mBJ gives LuNbO4 [No. 115] (at 12 gigapascals) a calculated E_gap of 2.87 eV.